First-principles data

bare Ru(0001) slab, C atom (in C14H17Ru; bonded to 2 H and C, and to 2 Ru of the surface) of the adsorbed product of the step Ru(EtCp)2 → C14H17Ru* + H* (Ru(EtCp)2 dissociates at a C-H bond of an ethyl's CH3), adsorption density 0.99 nm⁻² by PBEsol ΔSCF on r2SCAN+rVV10 geometries (remark: not checked against measurements; the product may have lower forms) => E_B(C 1s) + Φ(adsorbate-free surface) − E_B(C 1s of C bonded to H, 2 C and Ru in gaseous Ru(EtCp)2, heavy neighbors at 1.43, 1.43 and 2.18 Å) -0.34 eV
single O atom inserted into amorphous WSi2, in one cell, at the most stable site, with nearby atoms Si 1.68, Si 1.71, W 2.28 Å away by r2SCAN (remark: a learned potential made the glass) => O vibrational frequency (frozen host, lowest of three modes) 251 cm-1, middle of the three O normal-mode frequencies in a rigid host 413 cm-1, highest of the three O vibrational frequencies with host atoms fixed 767 cm-1
gaseous SnFI2⁺, cation of: fluorodiiodotin by ωB97M-V//ωB97X-D3(BJ) => ground state multiplicity M 1
gaseous ZnCl(dmp), name: chloro(3-dimethylaminopropyl)zinc by binary-encounter-Bethe (BEB) theory on Hartree-Fock orbitals with an ωB97M-V threshold (remark: not checked against measurements) => electron-impact TICS at 10 eV 0.197 Å², electron-impact TICS at 12 eV 0.761 Å², electron-impact TICS at 15 eV 2.65 Å², electron-impact TICS at 20 eV 6.89 Å², electron-impact TICS at 30 eV 13.4 Å², electron-impact TICS at 50 eV 19.1 Å²
rutile-phase TiO2 containing 4 Sc and 4 Sb in place of Ti atoms per 8 formula units, lowest arrangement found, stress-free, space group Cmmm, the ideal rutile cell's axes a ≤ b by PBEsol on r2SCAN+rVV10 geometries (remark: this method missed its lab check) => electronic dielectric constant along a 4.39, ion-clamped dielectric constant along b 4.39, cc component of the high-frequency dielectric tensor ε_∞ 4.92
bare amorphous InGaZnO4, I atom (bonded to 3 Zn of the surface) of reacted SiH2I2 (split into H2ISi (on O) and I (on Zn)), coverage 0.86 per nm² by r2SCAN ΔSCF on r2SCAN+rVV10 geometries (remark: its lab check passed, but had no case like this; one small patch, and a learned potential made the glass; other products may be lower) => I 3d5/2 XPS binding energy referred to the vacuum level of the surface before adsorption and calibrated to a single measured peak 626.58 eV
a-HfO2 (6.7 OH/nm²), reaction O-H* + Hf(MeCp)2Me(OMe) → O-Hf(MeCp)2Me* + MeOH (Hf(MeCp)2Me(OMe) = methoxo(methyl)bis(methylcyclopentadienyl)hafnium) at a full inhibitor layer of bis(dimethylamino)dimethylsilane (bound by SiMe2(NMe2)2 + H* → SiC4H12N* + C2H7N; 1.7 per nm²), 1.19 nm² supercell by rev-vdW-DF2//r2SCAN+rVV10 (remark: not checked against measurements; a product has no bond to the surface, and might desorb; a surface atom is drawn up, over an unknown barrier; one patch of a glass that a learned potential made) => final-state energy with products adsorbed, relative to reactants at infinite separation 0.64 eV, reaction energy between isolated reactants and isolated products 1.53 eV
wurtzite AlN with Zr on 6.25% of the cation sites and compensating vacancies on 2.08% of the cation sites, stress-free, one quasi-random Al44Zr3N48 cell by r2SCAN => piezoelectrically stiffened longitudinal sound velocity along the c axis 10.20 km s⁻¹
Ti segregant at the Σ11 (113)[1-10] STGB in fcc Ir, 0.86 nm² per solute atom by r2SCAN (remark: not checked against measurements) => E(solute at its most stable site on either fracture surface) − E(solute on a substitutional site in bulk Ir) -0.13 eV
monoclinic Ga2O3, interstitial hydrogen (H_i), charge +1, Cs symmetry, local vibrational mode: the 2nd highest of 3, a bend or wag of H across its bond to O by RPBE at r2SCAN's lattice => vibrational frequency in the harmonic approximation 1376 cm-1
NbLiO3 (R3c, no. 161), LiNbO3 structure, sheared on the (01-12) plane in the [01-1-1] direction, all other stresses zero by r2SCAN => stiffness of the softest long-wavelength acoustic mode at a shear strain of 15.8% 2.8 GPa
Al(CH3)3* on CH3-precovered Mo(110), 7.1 CH3 nm⁻², surface cell area 1.12 nm² by r2SCAN+rVV10//rev-vdW-DF2 (remark: the same calculation in rev-vdW-DF2 missed its lab check on clean surfaces; an adsorbed state may be short-lived; it binds differently on the clean surface) => adsorption energy difference from the bare surface (positive if weaker) 1.51 eV
gaseous AsO2I, name: iododioxoarsenic by ωB97X-D3(BJ) => As(center)–O(ligand) distance 1.600 Å, distance between As and I 2.452 Å, bond angle ∠(I–As–O) 114 °, θ(O–As–O) 133 °
gas-phase dissociative attachment (e + Co(SiH3)(CO)2 → SiH3 + Co(CO)2⁻) by B2GP-PLYP-D3(BJ)//ωB97X-D3(BJ) (remark: not checked against measurements; a ground state's spin is unsure) => E_th (thermochemical, 0 K) 1.48 eV
In-Ga-Zn oxide (amorphous, 2:1:1 metal atomic ratio), O atom (bonded to 2 In and 2 Zn; 2.56 Å from the defect) at an O vacancy holding two H (charge +2; as one H on metal and a hydroxyl; the missing O was bonded to 1 In, 1 Ga and 2 Zn; nearest metals In at 1.8 Å, Zn at 2.0 Å, Zn at 2.2 Å, Ga at 2.4 Å and Zn at 3.6 Å) by r2SCAN (remark: such values missed their lab check; a learned potential made the glass) => ¹⁷O NMR quadrupolar coupling parameter C_Q 3.24 MHz, η (EFG) 0.38
silylated SiO2 (α-cristobalite, (101) face) with 2.4 –OSi(CH₃)₃ and 2.4 residual OH per nm², surface C atom (bonded to 3 H, and to Si of the adsorbate; 0.8 Å below the adsorbate-free surface's top heavy atom) beside reacted SiF4 (split into CH3F3Si (with CH3 from the slab, with no bond to the surface) and F (on Si)), adsorption density 0.61 nm⁻² by HSE06 ΔSCF on r2SCAN+rVV10 geometries (remark: its lab check passed, but had no case like this; one of several forms of this termination; other products may be lower) => C 1s XPS binding energy referred to the vacuum level of the surface before adsorption and calibrated to a single measured peak 289.61 eV
CaF2-type CoSi2, vacancy-assisted diffusion of substitutional niobium on cobalt sites, path: the lowest for long-range travel by r2SCAN (remark: a rival form or path lies close; not checked against measurements) => ΔP_min, lowest principal value of the transition-state elastic dipole tensor less the orientational average of the ground-state one (P > 0 for expansion) -2.1 eV, ΔP_2 (ΔP_1 ≤ ΔP_2 ≤ ΔP_3), principal values of the saddle-point elastic dipole minus the orientation-averaged ground-state dipole, positive = expansive 8.7 eV, maximum eigenvalue of the elastic dipole difference P_saddle − ⟨P_gs⟩, with ⟨ ⟩ the average over orientations (positive = expansive) 16.9 eV
wurtzite GaN, interstitial titanium (Ti_i), charge +1, spin 3/2, about C3v symmetry, nucleus: Ga with 4 N at 1.84 to 2.05 Å and 1 Ti at 2.34 Å, 2.34 Å from the atom with the most spin, mean of 3 alike by HSE06 (remark: the ground state is unsure; the isotropic part lacks core polarization) => ⁶⁹Ga isotropic hyperfine coupling 52.5 MHz, b(⁶⁹Ga) (axial hf term, A∥ = a + 2b) 6.49 MHz
parallel bilayer of CdI2-type ZnCl2 on H-MoTe2 in AbA BcA stacking, stacking notation starts at the bottom, capitals mark anions, common in-plane lattice imposed on the layers by optB86b-vdW (remark: not checked against measurements) => E_VBM − E_vac (top side) -4.940 eV, conduction band edge E_c relative to the vacuum level on the upper side -3.797 eV
electron-impact cracking of WF3Cl3 gas to WF3Cl2⁺ + Cl + 2e⁻ by ωB97M-V//ωB97X-D3(BJ) (remark: not checked against measurements) => E_th (thermochemical, 0 K) 11.36 eV
silicon-rich hydrogenated amorphous silicon nitride (SiN:H) with 13% H (modelled as Si52N56H16), one H2O molecule by rev-vdW-DF2 on r2SCAN+rVV10 geometries (remark: not checked against measurements; the glass is a bond-switching model; for the intact gas, which may also react with the glass; may be too low, as a cell with no path isn't counted) => barrier to permeation (highest point of the easiest path through the glass, relative to the free gas, median from one cell) 4.20 eV, barrier to diffusion (highest point of the easiest path through the glass, relative to the lowest site, median from one cell) 4.74 eV
process SF5Cl(g) + e⁻ → SF5(g) + Cl⁺(g) + 2e⁻ by PBE0-D3(BJ)//ωB97X-D3(BJ) (remark: not checked against measurements) => E_th (thermochemical, 0 K) 15.35 eV
polar orthorhombic (Pca21) Hf0.5Zr0.5O2, (001) film at -2% biaxial strain, one quasi-random Hf16Zr16O64 cell by r2SCAN+rVV10 => mean Born charge of hafnium 5.25 e, mean Born charge of zirconium 5.34 e, mean Born charge of oxygen -2.65 e
Se vacancy near the interface of amorphous HfO2 on monolayer WSe2, monolayer WSe2 side of interface 2, 1.6 Å in, site with 3 W neighbours by r2SCAN+rVV10 (remark: one site in one model; the same calculation in HSE06 missed its lab check) => Hubbard U of the defect level, U_eff, with q = -1 as the middle charge state 0.48 eV
the gas-phase ion-pair formation e⁻ + CoCp(OH2) → Co(OH2)⁺ + Cp⁻ + e⁻ by PBE0-D3(BJ)//ωB97X-D3(BJ) (remark: not checked against measurements) => E_th (thermochemical, 0 K) 7.78 eV
aqueous equilibrium [TeOF5]⁻ + HF ⇌ [TeF6(OH)]⁻ by DLPNO-CCSD(T)/CBS//B3LYP-D4 plus ωB97M-V/SMD solvation with no outer waters (remark: not checked against measurements, and ωB97M-V/SMD's mean absolute error on binding constants is 8.1 log units) => decimal logarithm of the equilibrium constant K at 25 °C -13.8
Ca-deficient perovskite CaTiO3 with 1 Ca-site vacancy and 1 Ca-site Ti per 8 f.u., lowest arrangement found, stress-free, space group Pmm2, pseudocubic axes a ≤ b ≤ c, single domain at 0 K and fixed strain by r2SCAN+rVV10 with PBEsol's Born charges and ε∞ (remark: this method missed its lab check; the cell is polar, so this may be a frozen ferroelectric's response; r2SCAN+rVV10 overestimates undoped CaTiO3's permittivity) => secant permittivity along a between ±1 MV/cm 95.9, ΔP_a at E = 1 MV/cm 8.41 μC/cm2, stored energy density ∫E dP from 0 to 1 MV/cm along a 3.99 J/cm³
Mo((CH3)3CNH)(NH) adsorbed on Mo/N-terminated β-Mo2N(001) by RPBE//rev-vdW-DF2 (remark: the same calculation in rev-vdW-DF2 missed its lab check) => formation energy (reference phases: Mo(s), CH4(g), NH3(g), H2(g)) 3.71 eV
gas-phase dissociative ionization e⁻ + TaCl5(thf) → TaCl4(thf)⁺ + Cl + 2 e⁻, thf: tetrahydrofuran by r2SCAN-D4//ωB97X-D3(BJ) (remark: not checked against measurements) => E_th (thermochemical, 0 K) 10.12 eV
amorphous In-Ga-Zn oxide (In:Ga:Zn = 4:2:3), H atom (of a hydroxyl; nearest O at 0.977 and 1.99 Å; its O has Ga at 1.97 Å (which has 4 O), Zn at 1.97 Å (4 O), In at 2.33 Å (6 O)) at interstitial H (charge -1; as a hydroxyl; nearest metals Ga at 2.4 Å, Zn at 2.5 Å, Ga at 2.8 Å, Ga at 2.9 Å and In at 3.0 Å) by HSE06 on r2SCAN geometries (remark: such values missed their lab check, which had only other elements; a learned potential made the glass; it may ionize in a larger cell; metals trap two of the electrons, and in HSE06 such forms are almost never as stable as charge +1; includes a lasting rearrangement of the glass) => ²H QCC (C_Q) 0.261 MHz, η (EFG) 0.06
LaSi2 (I41/amd), Si on La's site by RPBE + dilute-defect thermodynamics (remark: not checked against measurements) => effective defect formation energy E_f,eff from the local Arrhenius slope of concentration at 300 °C, stoichiometric compound 1.29 eV, effective defect formation energy E_f,eff from the local Arrhenius slope of concentration at 300 °C, off-stoichiometric with 0.2 at.% excess La 3.45 eV, effective defect formation energy E_f,eff from the local Arrhenius slope of concentration at 300 °C, off-stoichiometric with 0.2 at.% excess Si 0.14 eV
single Co adatom on clean TiN(100) by rev-vdW-DF2 (remark: the same calculation in r2SCAN+rVV10 missed its lab check on barriers; functionals disagree on its spin) => lowest hopping diffusion barrier 0.199 eV